zinc-blende gallium phosphide (space group F4̄3m, #216), Ge replacing P, charge 0, spin 1/2, about C1 symmetry; HSE (remark: sensitive to the k-mesh); net spin on all the Ga atoms 0.25 electrons; net spin on all the Ge atoms 0.26 electrons; net spin on all the P atoms 0.49 electrons
alpha-gallium nitride, Li replacing Ga neighboring Li in an interstitial position, charge +1, spin 1, about Cs symmetry; PBEsol on HSE06 geometries; net spin on all the Ga atoms 0.00 electrons; net spin on all the Li atoms 0.04 electrons; net spin on all the N atoms 1.96 electrons
alpha-quartz silica, Ga replacing Si neighboring K in an interstitial position, charge +1, spin 1/2, about C1 symmetry; HSE (remark: HSE06, which gave the structure, may spread the hole too far); net spin on all the Ga atoms -0.01 electrons; net spin on all the K atoms 0.00 electrons; net spin on all the O atoms 1.02 electrons; net spin on all the Si atoms -0.01 electrons
monoclinic zirconia, Ga replacing Zr neighboring N replacing O, charge +3, spin 1/2, on the O site with 3 Zr at a mean 2.09 Å, about C1 symmetry; r2SCAN on HSE06 geometries; net spin on all the Ga atoms 0.01 electrons; net spin on all the N atoms 0.52 electrons; net spin on all the O atoms 0.42 electrons; net spin on all the Zr atoms 0.04 electrons